| formula | space group | functional | result | measured |
|---|---|---|---|---|
| TiNiSi | F4̄3m, cubic | PBEsol | c44 108.8 GPa; ν (Hill average) 0.255; polycrystalline longitudinal sound velocity 7.554 km s⁻¹; transverse wave speed c_T in a polycrystalline solid 4.335 km s⁻¹; elastic Debye temperature θ_D 594.9 K | - |
| Mg₂SnGeO₆ | R3, rhombohedral | SevenNet-0 (machine-learned potential) | c44 60.02 GPa; ν (Hill average) 0.293; polycrystalline longitudinal sound velocity 6.913 km s⁻¹; transverse wave speed c_T in a polycrystalline solid 3.741 km s⁻¹; elastic Debye temperature θ_D 560.6 K | - |
| fcc copper | - | PBEsol | c44 91.23 GPa | C44 75.4 GPa (fcc) |
| NaSnSb | P4/nmm, tetragonal | PBE | c44 1.42 GPa; ν (Hill average) 0.448 | - |
| MoTiN2 | P-6m2 | PET-MAD-S 1.6 (machine-learned potential) | c44 169.0 GPa; ν (Hill average) 0.208; polycrystalline longitudinal sound velocity 7.918 km s⁻¹; transverse wave speed c_T in a polycrystalline solid 4.809 km s⁻¹; elastic Debye temperature θ_D 744.0 K | - |
| NaLaZr₂O₆ | P4/mmm, tetragonal | MACE-MPA-0 (machine-learned potential) | c44 46.96 GPa; ν (Hill average) 0.317; polycrystalline longitudinal sound velocity 7.130 km s⁻¹; transverse wave speed c_T in a polycrystalline solid 3.690 km s⁻¹; elastic Debye temperature θ_D 505.9 K | - |
| Ru₃IrCo₃ | P3m1, trigonal | PET-OMat-S (machine-learned potential) | c44 108.9 GPa | - |
| TiHfCN | P4/mmm, tetragonal | PET-MAD-S 1.6 (machine-learned potential) | c44 144.6 GPa | - |
| InGa₃SeS₃ | P3m1, trigonal | PET-OMAD-S+D3(BJ) (machine-learned potential) | c44 12.71 GPa; ν (Hill average) 0.267 | - |
| ZrNbO₄ | P4̄m2, tetragonal | SevenNet-0 (machine-learned potential) | c44 21.46 GPa; ν (Hill average) 0.351; polycrystalline longitudinal sound velocity 5.748 km s⁻¹; transverse wave speed c_T in a polycrystalline solid 2.756 km s⁻¹; elastic Debye temperature θ_D 409.9 K | - |
| Hf₄TaC₅ | I4/mmm, tetragonal | MACE-MPA-0 (machine-learned potential) | c44 208.8 GPa; ν (Hill average) 0.211; polycrystalline longitudinal sound velocity 6.797 km s⁻¹; transverse wave speed c_T in a polycrystalline solid 4.115 km s⁻¹; elastic Debye temperature θ_D 587.8 K | - |
| SrCuGaP2 | I-4m2 | WC | c44 6.99 GPa | - |